{"formula": "TiIr2Al", "sg": "Fm-3m", "xc": "TM", "formation energy per atom [eV atom⁻¹]": -0.9}